{"formula": "clean Cu(111)", "case": "Ge atom (bonded to 4 F, and to Cu of the surface) of intact adsorbed GeF4, adsorption density 1.14 nm⁻²", "xc": "RPBE ΔSCF on r2SCAN+rVV10 geometries", "remark": "not checked against measurements; a 3p hole stands in for the 3d one; at best metastable, as a reacted form is lower", "Ge 3d5/2 BE shift from Ge with 4 bonded F neighbors in GeF4 vapor (WF of the adsorbate-free surface added) [eV]": -6.11}
{"formula": "O(2×1)/Mo(110) with threefold-hollow adsorption at θ_O = 0.5", "case": "Ge atom (in GeH3; bonded to 3 H, and to 3 Mo of the surface) of reacted GeH4 (split into GeH3 (on Mo) and H (on Mo)), adsorption density 0.89 nm⁻²", "xc": "PBEsol ΔSCF on r2SCAN+rVV10 geometries", "remark": "not checked against measurements; a 3p hole stands in for the 3d one; other products may be lower", "Ge 3d5/2 BE shift from Ge with 4 bonded H neighbors in GeH4 vapor (WF of the adsorbate-free surface added) [eV]": -2.46}
{"formula": "bare Ge(100), with buckled dimers (p(2×2))", "case": "Ge atom (in GeH3; bonded to 3 H, and to Ge of the surface) of reacted GeH4 (split into GeH3 (on Ge) and H (on Ge)), coverage 0.78 per nm²", "xc": "HSE06 ΔSCF on r2SCAN+rVV10 geometries", "remark": "not checked against measurements; a 3p hole stands in for the 3d one; other products may be lower", "EB(Ge 3d5/2) − EB(Ge 3d5/2 of Ge bonded to 4 H in gas-phase GeH4) [eV]": -2.01}
{"formula": "(101) surface of α-cristobalite SiO2 with a single-silanol density of 4.9 nm⁻²", "case": "Ge atom (bonded to 2 Cl, and to O of the surface) of intact adsorbed GeCl2, adsorption density 0.61 nm⁻²", "xc": "HSE06 ΔSCF on r2SCAN+rVV10 geometries", "remark": "not checked against measurements; a 3p hole stands in for the 3d one", "EB(Ge 3d5/2) − EB(Ge 3d5/2 of Ge bonded to 2 Cl in gas-phase GeCl2) [eV]": -1.17}
{"formula": "clean α-Al2O3(0001) slab", "case": "Ge atom (in Cl3Ge; bonded to 3 Cl, and to O of the surface) of reacted GeCl4 (split into Cl3Ge (on Al and O) and Cl (on Al)), adsorption density 0.73 nm⁻²", "xc": "PBEsol ΔSCF on r2SCAN+rVV10 geometries", "remark": "not checked against measurements; a 3p hole stands in for the 3d one; other products may be lower; less sure, as electrons probably drifted into a level that the hole pulls down", "EB(Ge 3d5/2) − EB(Ge 3d5/2 of Ge bonded to 4 Cl in gas-phase GeCl4) [eV]": -1.32}
{"formula": "bare Pnma-NiSi(010) (shortest cell edge along b)", "case": "Ge atom (bonded to 3 H, and to 2 Ni of the surface) of intact adsorbed GeH4, adsorption density 0.89 nm⁻²", "xc": "r2SCAN ΔSCF on r2SCAN+rVV10 geometries", "remark": "not checked against measurements; the thin slab distorts; the surface is metastable, as it has a lower form; partly dissociated, with a bond stretched by over 18%; a 3p hole stands in for the 3d one; at best metastable, as a reacted form is lower", "Ge 3d5/2 BE shift from Ge with 4 bonded H neighbors in GeH4 vapor (WF of the adsorbate-free surface added) [eV]": -2.26, "initial-state component of the Ge 3d5/2 XPS chemical shift with respect to Ge coordinated by 4 H in gaseous GeH4, after addition of the adsorbate-free substrate's work function [eV]": 0.99, "Ge 3d5/2 binding-energy shift due to final-state effects, relative to germanium bonded to 4 hydrogen atoms in gaseous GeH4, after adding the work function of the surface without adsorbates [eV]": -3.25}
{"formula": "pristine RuAl(110)", "case": "Ge atom (in GeH2; bonded to 2 H, and to 2 Ru of the surface) of reacted GeH4 (split into GeH2 (on Ru) and 2 × H (on Ru)), adsorption density 1.00 nm⁻²", "xc": "RPBE ΔSCF on r2SCAN+rVV10 geometries", "remark": "not checked against measurements; a 3p hole stands in for the 3d one; other products may be lower", "Ge 3d5/2 BE shift from Ge with 4 bonded H neighbors in GeH4 vapor (WF of the adsorbate-free surface added) [eV]": -3.64}
{"formula": "Si-terminated bare CoSi2(111) surface (outermost trilayer Si-Co-Si)", "case": "Ge atom (in GeH2; bonded to 2 H, and to Co and Si of the surface) of reacted GeH4 (split into GeH2 (on Co and Si) and 2 × H (on Si)), adsorption density 0.91 nm⁻²", "xc": "PBEsol ΔSCF on r2SCAN+rVV10 geometries", "remark": "not checked against measurements; a 3p hole stands in for the 3d one; other products may be lower", "Ge 3d5/2 BE shift from Ge with 4 bonded H neighbors in GeH4 vapor (WF of the adsorbate-free surface added) [eV]": -2.01}
{"formula": "clean Ir(111)", "case": "Ge atom (in GeH3; bonded to 3 H, and to Ir of the surface) of the adsorbed product of the step GeH4 → GeH3* + H*, adsorption density 0.98 nm⁻²", "xc": "PBEsol ΔSCF on r2SCAN+rVV10 geometries", "remark": "not checked against measurements; a 3p hole stands in for the 3d one; the product may have lower forms", "Ge 3d5/2 BE shift from Ge with 4 bonded H neighbors in GeH4 vapor (WF of the adsorbate-free surface added) [eV]": -2.54}